Compound	Space group	Method	Heat of formation [eV/atom]	observed
SnCu2Te3	Imm2, no. 44	SG4	-0.08	SnCu2Te3 (phase not stated): formation enthalpy -118.7 kJ/mol, or -0.205 eV/atom (298 K, EMF)
CuAgO2	Pmmm, no. 47	PBEsol	-0.39	-